Simulation summary

- L12 AuCu3 (Pm-3m): DFT (PBEsol) electronic DOS in a window of about ±0.2 eV centered on the Fermi energy 0.256 states/eV per atom, direction-averaged Drude plasma frequency 7.271 eV, (ρλ)_avg over directions 9.449 10⁻¹⁶ Ω m²
- CdNiO2 (R-3m): DFT (LDA) (remark: doubtful) electronic DOS in a window of about ±0.2 eV centered on the Fermi energy 0.196 states/eV per atom, electron spin polarization in an energy window around EF 7.19 %
- NiSi (Pmmn), external pressure of 4 GPa: DFT (PBE) electronic DOS in a window of about ±0.2 eV centered on the Fermi energy 0.282 states/eV per atom, average Fermi velocity 5.860 10⁵ m/s
- O6RuSr2Zr (I4/m): LAK electronic DOS in a window of about ±0.2 eV centered on the Fermi energy 0.286 states/eV per atom, electron spin polarization in an energy window around EF -100 %, maximum site-projected spin moment 1.445 μB